Sc2IrTe6 (P-3m1, trigonal) / r²SCAN+rVV10 / E_f -0.81 eV/atom